First-principles data

La/Nb co-substituted Pca2₁ HfO$_{2}$ (La on 6.25% of cation sites, Nb on 6.25% of cation sites), (001) film at 0% biaxial strain, one quasi-random Hf28La2Nb2O64 cell, single domain, axis 1 the long one and 3 along the polarization as counted from fluorite by r2SCAN (remark: not checked against measurements) => C44 89 GPa, C55 80 GPa, C66 121 GPa
a free-standing (100) film of 8 cation layers cut from tetragonal (P42/nmc) HfO2, indexed on a 3.6 × 3.6 × 5.2 Å cell, with 3 × (O replaced by 2 F) on each face per 37 Å² cell by r2SCAN+rVV10 (remark: not checked against measurements; it may have no barrier to the lower form; only metastable) => ⟨d$_{bond}$⟩ in cation layer 1 from the higher-E$_{vac}$ face 2.051 Å, ⟨d$_{bond}$⟩ in cation layer 2 from the higher-E$_{vac}$ face 2.139 Å, ⟨d$_{bond}$⟩ in cation layer 3 from the higher-E$_{vac}$ face 2.136 Å, ⟨d$_{bond}$⟩ in cation layer 4 from the higher-E$_{vac}$ face 2.147 Å, ⟨d$_{bond}$⟩ in cation layer 5 from the higher-E$_{vac}$ face 2.148 Å, ⟨d$_{bond}$⟩ in cation layer 6 from the higher-E$_{vac}$ face 2.158 Å
fluorinated rutile TiO2(110), with 5.2 terminal F and 5.2 bridging F per nm², etch step *TiF2 + HF(g) → *TiF2-F + H (on 1 O) (HF splitting its H-F bond), at a site where one Ti atom starts bonded to O at 1.86, O at 1.90, O at 1.90, O at 2.02, F at 1.97, F at 1.97 Å, 1.15 nm² cell by r2SCAN+rVV10 (remark: sensitive to the slab's thickness; the surface is metastable, as it has a lower form) => zero-point correction to the activation barrier from the adsorbed state -0.04 eV, change in zero-point energy from the separated reactants to the transition state 0.03 eV, ΔZPE_ads (before reaction) 0.06 eV, zero-point vibrational energy correction to the reaction energy, separated reactants to product 0.14 eV
gas-phase dissociation MgH(NHMe) → Mg(NHMe) + H by PBE0-D3(BJ)//ωB97X-D3(BJ) (remark: not checked against measurements) => ΔE$_{diss}$(0 K) 2.78 eV